Simulation summary

At the PBEsol ΔSCF on r2SCAN+rVV10 geometries level, a surface Hf atom (bonded to 6 O; 2.3 Å below the adsorbate-free surface's top heavy atom) beside intact adsorbed Hf(NEtMe)4 on hydroxylated m-HfO2(-111) with 2.3 terminal OH, 2.3 bridging OH and 2.3 H2O per nm² (θ = 0.76 nm⁻²) (remark: its lab check passed, but had no case like this; its calibration, in a metal, may not carry over; at best metastable, as a reacted form is lower; a bond of the surface opens; less sure for a transition metal in a compound) shows a Hf 4f7/2 BE (vs. E_vac of the adsorbate-free surface, one-point calibration to experiment) of 20.54 eV.